| compound | system | functional | remark | result |
|---|---|---|---|---|
| a free-standing (-101) film of 8 cation layers cut from monoclinic (P21/c) Hf0.5Zr0.5O2 | Hf and Zr in alternate planes, with 3 HCl taken up on each face per 35 Å² cell | r2SCAN+rVV10 | not checked against measurements; sensitive to the arrangement of H; the k-mesh can miss a band edge | two-surface average ionization energy (IE) 7.91 eV; mean electron affinity of the two faces 4.19 eV; computed band gap (counting any surface states) 3.72 eV |
| a free-standing (010) film of 8 cation layers cut from monoclinic (P21/c) ZrO2 | bare | one-shot HSE06 on r2SCAN+rVV10 orbitals and geometries | not checked against measurements; the k-mesh can miss a band edge | two-surface average ionization energy (IE) 8.85 eV; mean electron affinity of the two faces 3.71 eV; computed band gap (counting any surface states) 5.14 eV |
| polar o-phase (Pca21) HfO2 (101) film with 8 layers of metal ions and vacuum on both sides | polar along c, each face carrying 3 H2O per 36 Å² cell, with 1 H⁺ fewer on the positive face and 1 more on the negative face | one-shot HSE06 on r2SCAN+rVV10 orbitals and geometries | not checked against measurements; some molecules are loosely bound and turn easily; sensitive to the arrangement of H; the k-mesh can miss a band edge | IE (positive polar face) 7.59 eV; ionisation energy at the polarisation's negative face 6.59 eV; EA of the positively polarized surface 1.90 eV; electron affinity χ of the negatively poled surface 0.90 eV; computed band gap (counting any surface states) 5.69 eV |